| formula | symmetry | system | functional | remark | surface energy σ [J m⁻²] |
|---|---|---|---|---|---|
| (110) cubic Ir-Rh-Al compound IrRhAl$_2$ surface | Fm-3m | 6.3 Å thick | HSE06 | doubtful: it includes the strain energy of another functional's geometry | 2.21 |
| (010) orthorhombic Fe-Ir compound Fe$_2$Ir surface | Cmcm | 13.2 Å thick | HSE06 | not the ground state; doubtful: it includes the strain energy of another functional's geometry | 1.22 |
| (101) tetragonal Cu2 P1 Se4 surface | I-42m | 9.7 Å thick | HSE06 | doubtful: it includes the strain energy of another functional's geometry | 0.17 |
| AgHg2InS4 | Cm | (010) surface, 10.3 Å film | PET-MAD-S 1.6+D3(BJ) (machine-learned potential) | - | 0.37 |
| cubic strontium rhodium arsenide (SrRhAs) | P2$_1$3 | (001)-oriented surface, 9.7 Å thick | HISS | doubtful: it includes the strain energy of another functional's geometry | 1.05 |
| (101) tetragonal Zr-Nb-Mn compound ZrNb$_4$Mn$_5$ surface | P4/mmm | 11.9 Å thick | r²SCAN | doubtful: it includes the strain energy of another functional's geometry | 2.20 |
| (110) cubic Sc-Rh-Zn compound Sc$_2$RhZn surface | Fm-3m | 11.5 Å thick | PBEsol | - | 1.43 |
| Cu2CdSiSe3Te | Cm | (010) surface, 8.2 Å film | r²SCAN | - | 0.46 |
| (010) monoclinic Y-Pt-In compound YPt$_2$In surface | P2$_1$/m | 8.7 Å thick | PBEsol | - | 1.45 |
| (001) orthorhombic Ba-Cu-Ga compound BaCuGa$_2$ surface | Cmcm | 10.6 Å thick | PBEsol | - | 0.95 |
| (110) cubic Ti-Ta-Mn-Ir compound TiTaMnIr surface | F-43m | 4.3 Å thick | rMS-RPBEl | doubtful: it includes the strain energy of another functional's geometry | 2.34 |
| tetragonal yttrium scandium nitride (YScN$_2$) | I4$_1$/amd | (110)-oriented surface, 16.6 Å thick | r²SCAN | - | 2.34 |